Computed values

With r2SCAN, we obtain for Ca2YNpN4 [P2/m, no. 10] a site moments (Np) of 1.89 μB.
With r2SCAN, we obtain for ordered In0.5Al0.5F2 [I4/mcm, no. 140] a mean electron mass of 0.55 electron masses.
With r2SCAN+U, we obtain for spinel MgCo2O4 an electron density of states mass of 3.3 m_e, an effective density of conduction states at 300 K of 1.5e+20 per cm³, a distance to the next conduction band of 0.00 eV, a hole mass of 4.6 m_e, a hole density of states mass of 19 m_e and an effective density of valence states at 300 K of 2.1e+21 per cm³.
Calculations on Sc2HfNbO [P4/mmm, no. 123] with r2SCAN yield a unscreened plasma energy of free electrons of 3.91 eV, a least unscreened plasma energy over polarisations of 3.46 eV, a lowest plasmon of 9.03 eV, a plasmonic quality −ε1/ε2 at 633 nm of 0.09, a sunlight absorbed by an opaque piece of 41 % and a daylight through a 10 nm film of 24 %.
With r2SCAN+rVV10, we obtain for TlGeClF2 [P21/m] an electron mass (along b) of 0.95 m_e, an electron mass (at 19° from the normal to the bc plane) of 1.1 m_e and an electron mass (at 19° from c) of 1.2 m_e.
With r2SCAN, we obtain for Hf2Nb2C3 [C2/m, no. 12] a reflectance (450 nm) of 42 %, a reflectance (550 nm) of 44 %, a reflectance (633 nm) of 48 % and a reflectance (650 nm) of 49 %.
Calculations on Ba3FeTc2O9 [P-3m1] with r2SCAN+U yield a nearest neighbours (Tc–O) of 1.96 Å, a nearest neighbours (Fe–O) of 2.05 Å and a nearest neighbours (Ba–O) of 2.83 Å.
With r2SCAN, we obtain for BaRuVO6 [P312] an electrons per atom (filled shells, O 2p) of 4.9 and a band centre from the valence band top (filled shells, O 2p) of -3.12 eV.